DFT results

Compound & Symmetry & Case & Functional & Remark & Result \\
\hline
Mg2GeO4 & Fd-3m & Si substituting for O, 1 in 32 & GGA-PBEsol & - & total spin magnetic moment of the cell 2 Bohr magnetons; maximum local spin moment 0.546 Bohr magnetons \\
chalcopyrite MgSiAs2 & I-42d & Cr substituting for Si, 1 in 16 & r²SCAN & - & total spin magnetic moment of the cell 2 Bohr magnetons; maximum local spin moment 2.497 Bohr magnetons \\
ordered In$_{0.5}$Ga$_{0.5}$P$_{0.75}$As$_{0.25}$ & P1 & neutral Ga vacancy (V$_{\mathrm{Ga}}$) (site 4 of 4), 32-atom cell & r²SCAN & doubtful & total spin magnetic moment of the cell 1.035 Bohr magnetons \\
chalcopyrite MgSiP2 & I-42d & Cu substituting for Mg, 1 in 16 & r²SCAN & - & total spin magnetic moment of the cell 1 Bohr magnetons; maximum local spin moment 0.254 Bohr magnetons \\
Mn$_{2}$CoAl & F$\bar{4}$3m & Li at the Mn position (Li$_{\mathrm{Mn}}$) (next to 4 Co and 4 Mn), 1 in 16 & BEEF-vdW & - & total spin magnetic moment of the cell 56.07 Bohr magnetons; maximum local spin moment 3.303 Bohr magnetons \\
CoC$_{4}$N$_{2}$H$_{4}$Cl$_{2}$ & - & neutral N-on-C antisite (N$_{\mathrm{C}}$) in a sheet, 26-atom cell & LDA & doubtful: the moment doesn't fit the electron count, so bands are partly filled on this k-mesh & total spin magnetic moment of the cell 5.802 Bohr magnetons; maximum local spin moment 2.436 Bohr magnetons \\
Cu$_{2}$ZrSSeTe & P$\bar{1}$ & neutral Se-on-Cu antisite (Se$_{\mathrm{Cu}}$) (next to 1 Cu, 2 S, 2 Se and 2 Zr), 24-atom cell & r2SCAN+rVV10 & doubtful: the moment doesn't fit the electron count, so bands are partly filled on this k-mesh & total spin magnetic moment of the cell 0.708 Bohr magnetons; maximum local spin moment 0.250 Bohr magnetons \\
Cs2RbOCl & Cmcm & F substituting for O, 1 in 6 & r²SCAN & doubtful: the moment doesn't fit the electron count, so bands are partly filled on this k-mesh & total spin magnetic moment of the cell 0.745 Bohr magnetons; maximum local spin moment 0.008 Bohr magnetons \\
Pb$_{3}$SnO$_{6}$ & R$\bar{3}$ & In at the Pb position (In$_{\mathrm{Pb}}$) (site 1 of 2), 16.7% In & GGA-PBEsol & doubtful: the moment doesn't fit the electron count, so bands are partly filled on this k-mesh & total spin magnetic moment of the cell 0.591 Bohr magnetons; maximum local spin moment 0.065 Bohr magnetons \\
Rb$_{2}$ZnP$_{2}$Se$_{6}$ & P$\bar{1}$ & Cl at the Se position (Cl$_{\mathrm{Se}}$) (site 5 of 6), 1 in 24 & GGA-PBEsol & - & total spin magnetic moment of the cell 1 Bohr magnetons; maximum local spin moment 0.203 Bohr magnetons \\
Rb$_{6}$HgS$_{4}$ & P6$_{3}$mc & P at the S position (P$_{\mathrm{S}}$) (8-fold site), 1 in 16 & GGA-PBEsol & - & total spin magnetic moment of the cell 1 Bohr magnetons; maximum local spin moment 0.448 Bohr magnetons \\
Ba2CoReO6 & Fm-3m & Fe replacing Co, sublattice concentration 1/4 & r²SCAN & not the ground state; doubtful & total spin magnetic moment of the cell 9 Bohr magnetons; maximum local spin moment 3.858 Bohr magnetons \\
Sc2CrSbO8 & Cmmm & neutral Sc vacancy, 24-atom cell & HLE16 & doubtful & total spin magnetic moment of the cell 1 Bohr magnetons; maximum local spin moment 1.668 Bohr magnetons \\
potassium difluoroiodate & Pca2$_{1}$ & Zr at the I position (Zr$_{\mathrm{I}}$), 1 in 4 & GGA-PBEsol & - & total spin magnetic moment of the cell 1 Bohr magnetons; maximum local spin moment 0.175 Bohr magnetons \\
1T-hafnium disulfide & P$\bar{3}$m1 & Mn at the Hf position (Mn$_{\mathrm{Hf}}$), 1 in 9 & PBEsol+SOC & - & total spin magnetic moment of the cell 3 Bohr magnetons; maximum local spin moment 2.911 Bohr magnetons; highest atom-resolved orbital moment m$_{L}$ in absolute value 0.003 Bohr magnetons \\
iron trigallide & P4$_{2}$/mnm & Rh at the Ga position (Rh$_{\mathrm{Ga}}$) (2-fold site), 1 in 24 & r²SCAN & doubtful: the moment doesn't fit the electron count, so bands are partly filled on this k-mesh & total spin magnetic moment of the cell 2.665 Bohr magnetons; maximum local spin moment 1.466 Bohr magnetons \\
Ca$_{2}$CdI$_{6}$ & P$\bar{3}$1m & neutral Ca vacancy (V$_{\mathrm{Ca}}$), 27-atom cell & LDA & - & total spin magnetic moment of the cell 2 Bohr magnetons; maximum local spin moment 0.419 Bohr magnetons \\
anatase titanium dioxide & - & Rh at the Ti position (Rh$_{\mathrm{Ti}}$), 1 in 10 & vdW-DF2 & - & total spin magnetic moment of the cell 1 Bohr magnetons; maximum local spin moment 0.574 Bohr magnetons \\
LaCrP$_{2}$O$_{8}$ & P$\bar{3}$ & neutral Cr-on-P antisite (Cr$_{\mathrm{P}}$), 36-atom cell & r2SCAN+rVV10 & - & total spin magnetic moment of the cell 10 Bohr magnetons; maximum local spin moment 2.504 Bohr magnetons \\
ordered W$_{0.75}$Mo$_{0.25}$Se$_{0.25}$Te$_{1.75}$ & P3m1 & neutral W vacancy (V$_{\mathrm{W}}$) (site 2 of 3), 36-atom cell & GGA-PBEsol & doubtful & total spin magnetic moment of the cell 0.301 Bohr magnetons; maximum local spin moment 0.122 Bohr magnetons \\
GaAlSe3 & - & Ge substituting for Ga in a sheet, 1 in 6 & WC & - & total spin magnetic moment of the cell 0.997 Bohr magnetons; maximum local spin moment 0.251 Bohr magnetons \\
ordered CaSe$_{0.5}$Te$_{0.5}$ & P4/mmm & As at the Se position (As$_{\mathrm{Se}}$), 25% As & BLYP & - & total spin magnetic moment of the cell 0.906 Bohr magnetons \\
ordered MoS$_{1.5}$Se$_{0.5}$ & P$\bar{6}$m2 & neutral Mo interstitial (Mo$_{\mathrm{i}}$), 36-atom cell & HSE & doubtful & total spin magnetic moment of the cell 0.500 Bohr magnetons; maximum local spin moment 1.799 Bohr magnetons \\
MgCd$_{3}$Hg$_{2}$S$_{6}$ & Cm & Au at the Hg position (Au$_{\mathrm{Hg}}$) (site 1 of 2), 1 in 6 & r2SCAN+rVV10 & - & total spin magnetic moment of the cell 1 Bohr magnetons; maximum local spin moment 0.228 Bohr magnetons \\